We ran G0W0@ωB97X-D3(BJ)//ωB97X-D3(BJ) on gaseous Fe(dmbd)(CO)2 (name: dicarbonyl(2,3-dimethylbutadiene)iron) (remark: not checked against measurements; a ground state's spin is unsure) and found that its binding energy of occupied level 25 counted down from the HOMO, degenerate levels counted once is 16.1 eV, its binding energy of occupied level 26 counted down from the HOMO, degenerate levels counted once is 16.2 eV, its binding energy of occupied level 27 counted down from the HOMO, degenerate levels counted once is 16.7 eV, its binding energy of occupied level 28 counted down from the HOMO, degenerate levels counted once is 18.8 eV, its binding energy of occupied level 29 counted down from the HOMO, degenerate levels counted once is 19.8 eV and its binding energy of occupied level 30 counted down from the HOMO, degenerate levels counted once is 21.6 eV.